Simulation summary

Fe4AlGe in C2/m
functional: r²SCAN
largest local moment: 2.62 Bohr magnetons
J_s: 1.57 T
abs((N_↑ − N_↓)/(N_↑ + N_↓)) at E_F: 30 %
energy gain of the FM state over the most stable alternative spin configuration: 88 meV per magnetic atom

MnGe2Se4 in R-3m
functional: r²SCAN
largest local moment: 3.85 Bohr magnetons
J_s: 0.00 T
abs((N_↑ − N_↓)/(N_↑ + N_↓)) at E_F: 0.00 %
energy gain of the FM state over the most stable alternative spin configuration: -35 meV per magnetic atom

BiMoO4 in #2
functional: r²SCAN
largest local moment: 0.43 Bohr magnetons
J_s: 0.00 T
energy gain of the FM state over the most stable alternative spin configuration: -8 meV per magnetic atom

WFe in #221
functional: r²SCAN
largest local moment: 2.27 Bohr magnetons
J_s: 0.83 T
abs((N_↑ − N_↓)/(N_↑ + N_↓)) at E_F: 35 %
energy gain of the FM state over the most stable alternative spin configuration: 13 meV per magnetic atom

CrNi9Ge2 in #123
functional: r²SCAN
remark: the magnetic order is undecided
largest local moment: 2.29 Bohr magnetons
J_s: 0.17 T
abs((N_↑ − N_↓)/(N_↑ + N_↓)) at E_F: 46 %
energy gain of the FM state over the most stable alternative spin configuration: 3 meV per magnetic atom

Sr5V3O13 in #176
functional: r²SCAN
largest local moment: 0.89 Bohr magnetons
J_s: 0.00 T
energy gain of the FM state over the most stable alternative spin configuration: -5 meV per magnetic atom

Fe4Ge3As in #6
functional: r²SCAN
largest local moment: 2.22 Bohr magnetons
J_s: 0.00 T
abs((N_↑ − N_↓)/(N_↑ + N_↓)) at E_F: 0.00 %
energy gain of the FM state over the most stable alternative spin configuration: -21 meV per magnetic atom

TaNi7 in I4/mmm
functional: r²SCAN
remark: the magnetic order is undecided
largest local moment: 0.73 Bohr magnetons
J_s: 0.29 T
abs((N_↑ − N_↓)/(N_↑ + N_↓)) at E_F: 55 %
energy gain of the FM state over the most stable alternative spin configuration: 3 meV per magnetic atom